{"compound": "amorphous InGaZnO4 of low density (5.53 g/cm³)", "system": "O atom (neighbours In at 2.09 Å (which has 5 O), In at 2.20 Å (5 O), In at 2.23 Å (6 O), In at 2.30 Å (6 O); 2.4 Å from the defect) at an O vacancy (charge +1; the missing O was bonded to 2 In and 2 Ga; nearest metals Ga at 1.9 Å, In at 2.1 Å, Ga at 2.5 Å, In at 2.6 Å and Ga at 3.4 Å)", "method": "HSE06 on r2SCAN geometries", "remark": "not checked against measurements; a learned potential made the glass; this form is never the stable one in HSE06", "one-third of the trace of the ¹⁷O hyperfine tensor [MHz]": -63.9, "smallest-magnitude principal value of the ¹⁷O hyperfine tensor [MHz]": -55.5, "¹⁷O hyperfine principal value (intermediate in magnitude) [MHz]": -55.9, "principal value of A(¹⁷O) with the largest magnitude [MHz]": -80.4}